Calculated properties

When Na4NiCr3Se8 [R-3m] is calculated with DFT-r2SCAN, the computed energy gap is 0.0 eV.
We ran DFT-HSE06 on C10H16Cl5Cu3N4Se2 [C2/c, monoclinic] and found that its computed energy gap is 1.7 eV.
When Nb12O29(SeO4) [C2, monoclinic] is calculated with DFT-r2SCAN, the computed energy gap is 2.5 eV.
We ran DFT-HSE06 on RaCrF4 [I4/mcm] and found that its computed energy gap is 4.4 eV.
When Zr5Nb2 [I4/mmm, tetragonal] is calculated with DFT-r2SCAN, the computed energy gap is 0.0 eV.
When ZnBeS2 [Pmn2_1, orthorhombic] is calculated with DFT-HSE06, the computed energy gap is 3.9 eV.
We ran DFT-HSE06 on Cs2TlIF2 [P4/mmm, tetragonal] and found that its computed energy gap is 2.8 eV.
When skutterudite rhodium triphosphide is calculated with DFT-HSE06, the computed energy gap is 0.0 eV.